Calculated properties

Crystal, Functional, Remark, Result
Im-3m Nb(110) on P-4m2 InGaSb2(100) [zincblende (110)], r2SCAN+rVV10, this method failed a lab check: work of separation, work of separation 2.35 J/m²
Fm-3m CaF2(110) on P63mc AlN(11-20), r2SCAN+rVV10, -, work of separation 1.32 J/m²; shortest distance across 1.77 Å; interface dipole -2.21 eV
NbO₂(100) [I4₁/a]/ZrCl₂(0001) [R3m], r2SCAN+rVV10, -, work of separation 0.28 J/m²; shortest distance across 2.97 Å; interface dipole 0.06 eV
Im-3m Fe(110) on Ia-3 Sc2O3(110), r2SCAN+rVV10, this method failed a lab check: work of separation, work of separation 1.53 J/m²
P4/nmm ZrSiS(001) on C2/m NbTe2(20-1), r2SCAN+rVV10, -, work of separation 0.32 J/m²; shortest distance across 3.50 Å; contact potential -0.19 eV
Nb₃Al₂C(110) [P4₁32]/TiAl₃(101) [I4/mmm], r2SCAN+rVV10, -, work of separation 3.45 J/m²; shortest distance across 2.00 Å; contact potential -0.19 eV
Pbcn Rh2S3(100) on F-43m ZrCoBi(100), r2SCAN+rVV10, -, work of separation 2.48 J/m²; shortest distance across 2.20 Å; interface dipole 1.43 eV
In₄Se₃(010) [Pnnm]/Cu₂ZnSiTe₄(001) [I4̄2m], r2SCAN+rVV10, -, work of separation 0.35 J/m²; shortest distance across 2.57 Å; interface dipole -0.03 eV